## CuPdAs [F-43m, cubic]
HSE06 hybrid DFT results
average volume per atom: 16.2 Å³ per atom

## RbAuICl [R3m, rhombohedral]
SevenNet-0 (machine-learned potential) results
average volume per atom: 51.9 Å³ per atom

## KCaIrH6 [F-43m, cubic]
MACE-MPA-0 (machine-learned potential) results
formation enthalpy: -0.56 eV/atom

## SnGeSi [Imm2]
DFT (PBEsol) results
lowest optical-branch frequency at the BZ center (negative for an imaginary mode): 49.30 cm⁻¹